Within ωB97X-D3(BJ), the pre-reaction complex of the gas-phase insertion BBr₃ + GeH₂ → BBr₂GeH₂Br (spin-zero state) is found to have a S − S(separated reactants) at 298 K and 1 bar of -145.6 J/(mol K), a bond length d_B–H of the additional bond between the two reacting species of 1.29 Å, a B–H Mayer BO (additional inter-reactant bond) of 0.59 and a q_Hirshfeld (first reactant fragment) of -0.16 e.

Ni at the Mo/TiN coincidence phase boundary, (110) plane of Mo against the N-terminated (111) plane of TiN (most stable solute position, Γ = 1/0.98 atoms/nm², 14:13 interface supercell, twisted by 0.8°, TiN lattice strained 0.2% and -2.7%) was studied in DFT-r2SCAN (remark: an idealized interface, with no sites tried inside the TiN), where its nearest Mo neighbor distance of the Ni solute equals 2.64 Å, its nearest N neighbor distance of the Ni solute equals 3.51 Å, its Ni solute charge from Bader analysis equals -0.50 e, its Hirshfeld magnetic moment of the Ni solute equals 0.00 μ_B and its Voronoi volume of the Ni solute equals 15.6 Å³.

An H atom (of a hydroxyl; nearest O at 0.989 and 1.92 Å; its O has Ga at 2.08 Å (which has 5 O), In at 2.18 Å (5 O), In at 2.38 Å (6 O)) at interstitial H (charge +1; as a hydroxyl; nearest metals Ga at 2.4 Å, Zn at 2.5 Å, In at 2.6 Å, In at 2.8 Å and Zn at 3.4 Å) in amorphous In-Ga-Zn oxide (In:Ga:Zn = 1:4:1) was studied in HSE06 on r²SCAN geometries (remark: such values missed their lab check, which had only other elements; a learned potential made the glass), where its quadrupolar coupling C_Q(²H) equals 0.227 MHz and its ηQ equals 0.04.

Within TASK on r²SCAN geometries, Bi-doped β-Ga₂O₃ (C2/m, 4.17% of Ga sites substituted, 1.6×10²¹ cm⁻³) (neutral impurity under periodic boundary conditions, site surrounded by 6 O, site-symmetry group m (Cs), cell held at the undoped r2SCAN lattice, without spin-orbit coupling) (remark: not checked against measurements) is found to have a v_doped/v_undoped (conduction band velocity, supercell folding corrected, at the filling level for one electron per dopant) of 0.96, a spectral weight of the unfolded conduction band at the level corresponding to one electron per dopant of 87 %, a Bi-projected weight of the conduction band at the EF expected for one electron per dopant of 2.0 % and a fraction of the conduction band on the replaced host atom prior to doping, at the filling level for one electron per dopant of 2.1 %.

the fcc Rh(111) / Mo-terminated A15 Mo3Al(001) junction (layers listed bottom to top, 15:4 commensurate supercell, up to 2.1% strain, close-packed directions misaligned by 14° between successive crystals) was studied in DFT-r2SCAN (remark: an idealized interface; the two crystals' first layers interlock), where its interplanar distance across the Rh/Mo₃Al interface (Rh lower, Mo₃Al upper) equals 0.14 Å.

Within binary-encounter-Bethe (BEB) theory on G0W0 levels//ωB97X-D3(BJ), gaseous HfCl4(OMe2) (name: tetrachloro(dimethyl ether)hafnium) (remark: not checked against measurements) is found to have a Maxwellian electron-impact ionization rate coefficient at Te = 2 eV of 4.3e-16 m³/s, a Maxwellian electron-impact ionization rate coefficient at Te = 3 eV of 4.3e-15 m³/s, a Maxwellian electron-impact ionization rate coefficient at Te = 5 eV of 3.2e-14 m³/s and a Maxwellian electron-impact ionization rate coefficient at Te = 10 eV of 1.7e-13 m³/s.

Within DFT-HSE06, polar orthorhombic (Pca21) Hf0.25Zr0.75O2 with Mg on 6.25% of the cation sites and compensating vacancies on 3.12% of the O sites (stress-free, one quasi-random Zr23Hf7Mg2O62 cell, single domain, axis 1 the long one and 3 along the polarization as counted from fluorite) (remark: not checked against measurements) is found to have an elastic stiffness C44 of 76 GPa, an elastic stiffness C55 of 71 GPa and an elastic stiffness C66 of 99 GPa.

Within HSE06 on r²SCAN geometries, an O atom (bonded to 1 Ga and 2 Zn; 3.42 Å from the defect) at an O vacancy holding one H (charge -1; as H on metal; the missing O was bonded to 3 Ga; nearest metals Ga at 1.5 Å, Ga at 1.9 Å, Ga at 2.0 Å, Zn at 2.5 Å and Zn at 3.4 Å) in a-GaZnO (Ga:Zn = 1:2) (remark: such values missed their lab check; a learned potential made the glass; it may ionize in a larger cell; metals trap two of the electrons, and in HSE06 such forms are almost never as stable as charge +1) is found to have a ¹⁷O QCC (C_Q) of 5.46 MHz.

Within HISS, the vacancy-vacancy pair (VO–VO) in ordered Hf₀.₅Zr₀.₅O₂ (space group Pc, monoclinic) (Hf2Zr2-coordinated O site (⟨d⟩ 2.19 Å) and Hf2Zr2-coordinated O site (⟨d⟩ 2.19 Å), net magnetization 1 μB at charge +1, 0 μB at charge 0, charge +1 in a metastable form) is found to have a mass-weighted lattice relaxation ΔQ between the +1 and 0 charge states of 2.72 amu^½ Å and a largest single-atom relaxation between charge states +1 and 0 of 0.14 Å.

Within DFT-r2SCAN, a Si dangling bond (backed by two Si and one O) near the interface of HfO2 on Si(001) (0.4 Å into the Si from interface 1, the upper (001) face of Si against HfO2, total charge 0, reaction: Si-H + NH3 → Si-NH2 + H2) (remark: one path at one site in one model; not checked against measurements) is found to have an energy barrier from the initial state to the transition state of 1.48 eV.

Within harmonic transition-state theory on r²SCAN+rVV10//rev-vdW-DF2, the reaction Si3H8* → SiH3SiHSiH3* + H* on Si-terminated C54-TiSi2(111) precovered with 15.4 F per nm² (1.36 nm² cell) (remark: the same calculation in rev-vdW-DF2 missed its lab check on clean surfaces' barriers; the layer has a lower arrangement that the search missed; the surface itself rearranges; counts from the reactant's rearranged layer; the top may be too high, as its layer is in a higher form than the reactant's; may include a further rebuilding of the surface) is found to have a log10 of the reactive uptake coefficient at 300 °C, excluding site blocking by the layer of -24.7.

A fluorine interstitial defect (Fᵢ) in TiTaN₂ (titanium tantalum nitride) (space group I4₁/amd, tetragonal) (P_F₂ = 1 bar, solid solution only, compounds not considered) was studied in r²SCAN+rVV10 on rescaled r²SCAN geometries (remark: not checked against measurements; the real crystal is probably full of vacancies, unlike this ideal one), where its log10 of the equilibrium concentration of dissolved F in atoms per host atom at 100 °C equals -20.1, its log10 of the equilibrium concentration of dissolved F in atoms per host atom at 400 °C equals -13.0 and its log10 of the equilibrium concentration of dissolved F in atoms per host atom at 800 °C equals -9.6.